Computed values

- glassy Ga$_2$O$_3$, O atom (of a hydroxyl; neighbours Ga at 1.85 Å (which has 4 O), Ga at 2.10 Å (5 O); H at 0.978 Å; 0.98 Å from the defect) at interstitial H (charge -1; as a hydroxyl; nearest metals Ga at 2.4 Å, Ga at 2.6 Å, Ga at 2.7 Å, Ga at 2.8 Å and Ga at 2.9 Å): DFT-r2SCAN (remark: not checked against measurements; a learned potential made the glass; metals trap two of the electrons, and in HSE06 such forms are almost never as stable as charge +1; includes a lasting rearrangement of the glass; without the cell's charged background, about 0.2 eV higher per unit of positive charge; with the core hole its sign may differ) initial-state O 1s binding-energy shift (relative to its element's mean in the defect-free film) 0.00 eV, initial-state O 1s binding-energy shift (relative to the same atom without the defect) 0.44 eV
- amorphous In-Ga-Zn oxide (In:Ga:Zn = 3:1:2), O atom (bonded to 3 In and 1 Zn; 3.07 Å from the defect) (the highest in shift of 3 such) at interstitial H (charge -1; as a hydroxyl; nearest metals Zn at 2.3 Å, Zn at 2.5 Å, In at 2.6 Å, In at 2.6 Å and In at 2.9 Å): DFT-r2SCAN (remark: not checked against measurements; a learned potential made the glass; it may ionize in a larger cell; metals trap two of the electrons, and in HSE06 such forms are almost never as stable as charge +1; without the cell's charged background, about 0.2 eV higher per unit of positive charge; with the core hole its sign may differ) initial-state O 1s binding-energy shift (relative to its element's mean in the defect-free film) 0.16 eV, initial-state O 1s binding-energy shift (relative to the same atom without the defect) 0.09 eV
- amorphous In-Ga-O with In:Ga = 3:1, O atom (bonded to 2 In and 1 Ga; to 2 In and 2 Ga without the defect; 2.57 Å from the defect) at an O vacancy holding one H (charge -1; as H on metal; the missing O was bonded to 3 In and 1 Ga; nearest metals In at 2.1 Å, Ga at 2.2 Å, In at 2.5 Å, In at 2.7 Å and In at 3.7 Å): DFT-r2SCAN (remark: not checked against measurements; a learned potential made the glass; it may ionize in a larger cell; metals trap two of the electrons, and in HSE06 such forms are almost never as stable as charge +1; without the cell's charged background, about 0.2 eV higher per unit of positive charge; with the core hole its sign may differ) initial-state O 1s binding-energy shift (relative to its element's mean in the defect-free film) -0.17 eV, initial-state O 1s binding-energy shift (relative to the same atom without the defect) -0.23 eV
- InGaZnO$_4$ quenched into the amorphous state at 270 K ps⁻¹, O atom (bonded to 1 In and 2 Ga; 3.01 Å from the defect) at an O vacancy holding one H (charge -1; as H on metal; the missing O was bonded to 1 In, 1 Ga and 2 Zn; nearest metals Ga at 1.9 Å, Zn at 2.4 Å, Zn at 2.5 Å, In at 2.9 Å and Ga at 3.4 Å): DFT-r2SCAN (remark: not checked against measurements; a learned potential made the glass; it may ionize in a larger cell; metals trap two of the electrons, and in HSE06 such forms are almost never as stable as charge +1; without the cell's charged background, about 0.2 eV higher per unit of positive charge; with the core hole its sign may differ) initial-state O 1s binding-energy shift (relative to its element's mean in the defect-free film) 0.21 eV, initial-state O 1s binding-energy shift (relative to the same atom without the defect) -0.09 eV